At the rev-vdW-DF2 level, rocksalt NaBr (Fm-3m) shows a calculated VBM–CBM gap of 4.12 eV. In experiments on it, the band gap is 7.5 eV (NaCl structure, approximate value). According to r2SCAN+rVV10, Sr2NH(11-20) surface (R-3m) (film thickness 13.2 Å) has a calculated VBM–CBM gap of 1.14 eV.